Calculated properties

| Crystal | Symmetry | Theory | Remark | Result |
|---|---|---|---|---|
| MoFe2Al | Fm-3m | r²SCAN | not the ground state; doubtful | volume 13 Å³/atom |
| Fr2TlInI6 | Fm-3m | GGA-PBEsol | without LO-TO splitting | maximum zone-center phonon frequency (no LO-TO splitting) 131 1/cm |